Simulation summary

| crystal | symmetry | theory | bulk modulus B0 [GPa] |
|---|---|---|---|
| LuSb2O4Cl | P4/mmm | PBEsol | 89 |
| GaB₂As₂Sb | I4̄m2 | PET-OMAD-S (machine-learned potential) | 94 |
| MgBeZnTe₃ (magnesium beryllium zinc telluride) | P3m1 | PBEsol | 47 |
| AlInGa4P4Sb2 | C2 | B3LYP | 62 |